Simulation summary

| formula | space group | case | method | remark | net spin moment [Bohr magnetons per atom] |
|---|---|---|---|---|---|
| CoNiCu2 | R-3m | (11-20) slab, thickness t = 7.4 Å | HISS | doubtful: the cells may be in different spin or electronic states, so their differences needn't come from the stated change | 0.73 |
| MnCu4In | P63mc | - | GGA-PBEsol | - | 0.70 |
| ordered Mn2IrRh2PtAl1.5Ga0.5 | Fmm2 | - | WC | - | 1.10 |
| SrCe2Au6Ge6 | Fmmm | - | GGA-PBEsol | - | 0.09 |